HfZr2Al (I4/mmm) by r2SCAN => in-plane ρ_0 × λ (⊥ c) 10.91 10⁻¹⁶ Ω m², ρ × λ parallel to the c axis 31.37 10⁻¹⁶ Ω m²
RbScTe2 (R-3m) by PBEsol (remark: doubtful) => low-frequency dielectric constant 16.1
tetragonal SiS2, under biaxial strain of +0.8% in the (110) plane by PBEsol+D3(BJ) => calculated E_g 3.08 eV
monoclinic Sr2N2Cl (C2/c) by r2SCAN-L => electronic density of states near the Fermi level (within about 0.4 eV) 0.417 states/eV per atom
B19 MoRh by HISS => V/N 14.1 Å^3/atom
tetragonal BaCd2PtSi (I4mm) by r2SCAN => e-ph resistivity at 300 K (I ∥ ab) 32.93 micro-ohm cm, c-axis resistivity due to electron-phonon scattering at 300 K 12.78 micro-ohm cm, λ 0.306, electronic mean free path ℓ at 300 K 10.85 nm
Ca3Zn3BiSb2H3 (R3) by PET-MAD-S 1.6+D3(BJ) (machine-learned potential) => isotropic shear modulus μ (Hill approximation) 29.13 GPa, Young's modulus E in the Hill approximation 72.87 GPa, max. Γ phonon freq. (computed cell) 1391 cm-1, mixing enthalpy with respect to P3m1 CaZnSbH and P3m1 CaZnBiH 0.042 meV atom⁻¹, Hill-averaged Poisson ratio 0.251, longitudinal wave velocity of the polycrystalline aggregate 3.990 km/s
trigonal NaCaLaBr6 (P3), under biaxial strain of -0.75% in the (11-20) plane by r2SCAN+SOC => elastic strain energy 0.506 meV atom⁻¹, average in-plane stress (tensile positive) -0.383 GPa